an O vacancy with added 2 F near the interface of amorphous SiO2 on amorphous InGaZnO4, 0.3 Å into the amorphous SiO2 from interface 1; HSE06 (remark: one site in one model; its depth differs with its charge; this method missed its lab check); (+1/0) charge transition level above the a-InGaZnO<sub>4</sub> VBM: 0.77 eV
N replacing O, plus added F, near the interface of an amorphous Al<sub>2</sub>O<sub>3</sub> layer on amorphous InGaZnO<sub>4</sub>, 0.2 Å into the a-InGaZnO<sub>4</sub> from interface 1; TASK (remark: one site in one model; a metastable level in HSE06; includes a wider rearrangement of the stack; an unsure charge correction; its depth differs with its charge; the same calculation in HSE06 missed its lab check); (+6/+5) charge transition level above the a-InGaZnO<sub>4</sub> VBM: 1.17 eV
Ga vacancy with added H near the interface of amorphous HfO<sub>2</sub> on amorphous InGaZnO<sub>4</sub>, 1.0 Å into the a-InGaZnO<sub>4</sub> from interface 1; HSE06 (remark: one site in one model; a metastable level; includes a wider rearrangement of the stack; an unsure charge correction; a broken-symmetry spin state; this method missed its lab check); (+4/+3) charge transition level above the a-InGaZnO<sub>4</sub> VBM: 1.35 eV